DFT results

| Compound | Symmetry | System | Functional | Remark | Result |
|---|---|---|---|---|---|
| NbWCo<sub>4</sub> | #164 | O<sub>i</sub><sup>0</sup>, 36-atom supercell | r2SCAN+rVV10 | - | mean density of states in a window of roughly ±0.4 eV centred on E<sub>F</sub> 1.274 states/eV per atom |
| Zr2Pd3Te10 | P-1 | neutral Te vacancy (site 1 of 5), 30-atom cell | rVV10 | doubtful: the average over energy may be far from the value at the Fermi level itself, and can even change the other way | mean density of states in a window of roughly ±0.4 eV centred on E<sub>F</sub> 0.492 states/eV per atom |
| Mg4Pt5Al | P4/mmm | Ga substituting for Al, 1 in 4 | r2SCAN+SOC | - | mean density of states in a window of roughly ±0.4 eV centred on E<sub>F</sub> 0.240 states/eV per atom |
| PdAl<sub>5</sub> | #140 | N<sub>i</sub><sup>0</sup>, 48-atom supercell | PBEsol | - | mean density of states in a window of roughly ±0.4 eV centred on E<sub>F</sub> 0.272 states/eV per atom |
| AgCuAl<sub>6</sub> | #225 | Pt<sub>Cu</sub>, 1 of 4 replaced | WC | doubtful | mean density of states in a window of roughly ±0.4 eV centred on E<sub>F</sub> 0.375 states/eV per atom |
| CoPdNi<sub>2</sub> | #187 | Fe<sub>Pd</sub>, 1 of 9 replaced | r2SCAN | - | mean density of states in a window of roughly ±0.4 eV centred on E<sub>F</sub> 1.004 states/eV per atom; spin polarisation in the vicinity of the Fermi level -69.40 %; max. atomic spin moment m<sub>s</sub> 3.363 Bohr magnetons |
| Zr<sub>2</sub>Co<sub>3</sub>Al | #194 | Pt<sub>Co</sub>, Pt doping level: 16.7% | TM | doubtful: the average over energy may be far from the value at the Fermi level itself, and can even change the other way | mean density of states in a window of roughly ±0.4 eV centred on E<sub>F</sub> 0.921 states/eV per atom |
| Hf4Ru7Ge6 | Im-3m | Y substituting for Hf, 1 in 8 | rev-vdW-DF2 | - | mean density of states in a window of roughly ±0.4 eV centred on E<sub>F</sub> 0.568 states/eV per atom |
| famatinite (Cu<sub>3</sub>SbS<sub>4</sub>) | - | Mn<sub>Sb</sub>, 1 of 4 replaced | optB88-vdW | - | mean density of states in a window of roughly ±0.4 eV centred on E<sub>F</sub> 0.413 states/eV per atom; spin polarisation in the vicinity of the Fermi level 13.76 %; cell spin magnetic moment 2.39 Bohr magnetons; max. atomic spin moment m<sub>s</sub> 3.146 Bohr magnetons |
| NbNi | P4/nmm | - | PBEsol | - | mean density of states in a window of roughly ±0.4 eV centred on E<sub>F</sub> 0.722 states/eV per atom |
| La<sub>6</sub>CuAuAl<sub>6</sub>Si<sub>4</sub> | #189 | - | HSE06 | - | mean density of states in a window of roughly ±0.4 eV centred on E<sub>F</sub> 0.351 states/eV per atom |
| ZrCu<sub>4</sub>Al<sub>8</sub> | #71 | Vac<sub>Cu</sub><sup>0</sup>, 26-atom supercell | PBEsol | - | mean density of states in a window of roughly ±0.4 eV centred on E<sub>F</sub> 0.343 states/eV per atom |
| Ag<sub>14</sub>GaGe | #38 | - | SCAN+rVV10 | - | mean density of states in a window of roughly ±0.4 eV centred on E<sub>F</sub> 0.277 states/eV per atom |
| La<sub>8</sub>Pt<sub>4</sub>Pd<sub>12</sub>Al<sub>15</sub>Ni | #119 | - | HSE06 | - | mean density of states in a window of roughly ±0.4 eV centred on E<sub>F</sub> 0.583 states/eV per atom |
| Ti<sub>2</sub>WGe<sub>2</sub> | #127 | - | r2SCAN+rVV10 | - | mean density of states in a window of roughly ±0.4 eV centred on E<sub>F</sub> 0.412 states/eV per atom |
| BaSrAl4 | F-43m | - | WC | - | mean density of states in a window of roughly ±0.4 eV centred on E<sub>F</sub> 0.521 states/eV per atom |
| Zr<sub>2</sub>AgS<sub>4</sub> | #141 | Vac<sub>Zr</sub><sup>0</sup>, 28-atom supercell | optB88-vdW | - | mean density of states in a window of roughly ±0.4 eV centred on E<sub>F</sub> 0.064 states/eV per atom |
| HfTiMoCu | #99 | Vac<sub>Mo</sub><sup>0</sup>, 32-atom supercell | r2SCAN+SOC | - | mean density of states in a window of roughly ±0.4 eV centred on E<sub>F</sub> 0.921 states/eV per atom |
| RhCu<sub>3</sub>Al<sub>6</sub> | #156 | Ga<sub>Al</sub> (site 1 of 6), 1 of 18 replaced | optB88-vdW | - | mean density of states in a window of roughly ±0.4 eV centred on E<sub>F</sub> 0.196 states/eV per atom |
| Ba2Ag4Zn3Ga | C222 | Pt substituting for Ag (site 1 of 3), 1 in 12 | r2SCAN+SOC | - | mean density of states in a window of roughly ±0.4 eV centred on E<sub>F</sub> 0.471 states/eV per atom |
| Au<sub>6</sub>Cu | #123 | - | BEEF-vdW | - | mean density of states in a window of roughly ±0.4 eV centred on E<sub>F</sub> 0.265 states/eV per atom |
| V3Mo3B4 | C2 | Cr substituting for V (6-fold site), 1 in 9 | PBEsol | - | mean density of states in a window of roughly ±0.4 eV centred on E<sub>F</sub> 0.491 states/eV per atom |
| TiMo<sub>2</sub>Se<sub>6</sub> | #156 | Vac<sub>Se</sub><sup>0</sup> (site 3 of 6), 36-atom supercell | rVV10 | - | mean density of states in a window of roughly ±0.4 eV centred on E<sub>F</sub> 0.319 states/eV per atom |
| Cr3Si-type Mo<sub>3</sub>Pt | - | Ag<sub>Pt</sub>, 1 of 8 replaced | r2SCAN | - | mean density of states in a window of roughly ±0.4 eV centred on E<sub>F</sub> 0.940 states/eV per atom |